Calculated properties

Compound	Symmetry	Case	Theory	Remark	Result
aqueous-phase scission of the germanium–silicon bond in GeH<sub>2</sub>(SiH<sub>3</sub>)-SiH<sub>3</sub> (a molecular model for SiGe) by the H<sub>2</sub>F<sub>3</sub>⁻ ion	-	1 M etchant, +3 explicit H2O, direct reaction, no adduct formed	ωB97M-V/C-PCM//B3LYP-D4	this method missed its lab check; ωB97M-V's barriers for Ge and SiGe are far above those from measured etch rates	Gibbs free energy barrier at 25 °C (largest rise from the reactants or any preceding minimum) 179.9 kJ mol⁻¹; log10 of the pseudo-first-order Eyring rate constant per bond in s⁻¹ at 25 °C and 1 mol/L etchant -18.7
wz-GaN:Zn,Si with 16.7% Zn and 16.7% Si as percentages of all cation sites	-	0 GPa, one Ga<sub>32</sub>Zn<sub>8</sub>Si<sub>8</sub>N<sub>48</sub> quasirandom supercell, lowest of the unconstrained ferroelectric switching paths found, 48 formula units	LDA	not checked against measurements	polarisation switching barrier 113.7 meV per formula unit
CH2C(O)CHCCHC* dissociation to CHC(O)CHCCHC* + H* at the (0001) surface of ruthenium	-	-	rev-vdW-DF2	this method missed its lab check	E<sub>a</sub> from the adsorbed reactant 0.81 eV
Si2N2O	Cmc21	Zn on Si's site, net spin 2 μB at charge 0 and 1 μB at charge -1, in a metastable form at charge -1	r²SCAN	from an extrapolated curve; such barriers missed their lab check, and real ones can be far lower	height of the crossing point above the initial-state minimum in the configuration coordinate diagram, hole capture at q = -1 0.02 eV; Marcus barrier height for hole trapping at the defect with charge -1 0.01 eV